{"compound": "K6P4V", "space_group": "P63mc, No. 186", "method": "r²SCAN+rVV10", "3p-projected electron count per K site in the occupied bands": 6.0, "EF-referenced center of mass of the occupied K 3p partial DOS [eV]": -14.43, "3d-projected electron count per V site in the occupied bands": 3.8, "EF-referenced center of mass of the occupied V 3d partial DOS [eV]": -1.70, "3p-projected electron count per P site in the occupied bands": 4.3, "EF-referenced center of mass of the occupied P 3p partial DOS [eV]": -1.37}
{"compound": "Ni5SbSe2", "space_group": "I4/mmm, No. 139", "method": "r²SCAN+rVV10", "3d-projected electron count per Ni site in the occupied bands": 8.9, "EF-referenced center of mass of the occupied Ni 3d partial DOS [eV]": -2.18, "5s-projected electron count per Sb site in the occupied bands": 1.6, "EF-referenced center of mass of the occupied Sb 5s partial DOS [eV]": -11.37, "5p-projected electron count per Sb site in the occupied bands": 3.6, "EF-referenced center of mass of the occupied Sb 5p partial DOS [eV]": -5.62}